DFT results

Within r²SCAN, C substituting for Si at the coincidence interface of C54 TiSi2(001) with Ta-terminated WC-type TaN(0001) (substituting for Si 1.5 Å from the interface plane, one solute atom per 1.38 nm², matched at 7:19 surface cells, rotated by 4.2°, TaN strained by -1.2% and -1.8%, with a the shortest axis and c the longest) (remark: not checked against measurements; an idealized interface, with no sites tried inside the TaN; the host has moments that may be an artifact) is found to have a segregation energy from its most stable form, off the lattice sites beside an empty Si site, in bulk TiSi2 (negative if bound) of -2.12 eV.

C substituting for Si at the (131) twin boundary in C54 TiSi2 (one solute atom per 0.73 nm², with a the shortest axis and c the longest) was studied in r²SCAN (remark: not checked against measurements; the solute relaxes over 1 Å off that site), where its segregation energy from its most stable form, off the lattice sites beside an empty Si site, in bulk TiSi2 (negative if bound) (most stable site) equals -1.52 eV.